SrAl2As2(11-20) (P6_3/mmc), 8.0 Å slab; HSE06; EA: 3.00 eV
2H-CuAlO2 (P63/mmc), (10-10) surface, 12.3 Å film; PBEsol+U; EA: 3.45 eV
beta-LiAlH4(001), 7.8 Å slab; r²SCAN; EA: 1.95 eV
In2AlAs2Sb(010) (Cm), 6.5 Å slab; GGA-PBEsol; EA: 4.68 eV